Calculated properties

## Mo3Al2Ge4 [C2, no. 5]
r²SCAN results
electrons per atom (filled shells, Ge 4p): 2.7
band centre from the Fermi level (filled shells, Ge 4p): -4.04 eV